r2SCAN run on hexagonal ZnEuGe (101̄2) (#194), ZnGe-terminated, with 2 Eu beneath finished: work function = 3.57 eV
r2SCAN run on hexagonal Hg₃Sr (101̄1) (#194), terminated by 2 Hg, with Sr beneath finished: mean tensile surface stress (τ_11 + τ_22)/2 = 0.5 N/m